## reaction Mo(C6H6)2(g) + 13 NH3(g) → MoN(s) + 12 HCN(g) + 39/2 H2(g)
rev-vdW-DF2 results
remark: this method missed its lab check, putting depositions too far uphill
reaction energy without zero-point or thermal corrections: 24.03 eV
reaction free energy ΔG(T = 200 °C, p<sub>i</sub> = 1 bar for each gas): 8.28 eV
reaction free energy ΔG(T = 300 °C, p<sub>i</sub> = 1 bar for each gas): 5.92 eV
reaction free energy ΔG(T = 400 °C, p<sub>i</sub> = 1 bar for each gas): 3.52 eV

## rhenium (Re) (space group P6<sub>3</sub>/mmc), O bound to a monovacancy, relative to the vacancy-free host, O adjacent to 3 Re, H<sub>2</sub>O as O source and H<sub>2</sub> as by-product
r²SCAN results
remark: not checked against measurements
solution energy E<sub>sol</sub> excluding zero-point energy: 3.60 eV
dissolution energy including zero-point vibrational energy: 3.38 eV

## reaction H2* → 2 H* on Ni-terminated δ-Ni2Si(100) (axes b < a < c) precovered with 2.9 PF3 per nm², cell cross-section 1.05 nm^2
rev-vdW-DF2 results
remark: not checked against measurements
reaction energy at infinite separation of the adsorbed species: -0.03 eV

## Al2Ti (space group Cmmm), interstitial N next to a vacancy of Al, vacancy on the 4j Al site, with the a axis shorter than b
LAK + defect scattering theory results
remark: not checked against measurements
isotropic average of the dilute-limit defect resistivity per at.%: 33.9 μΩ cm per at.%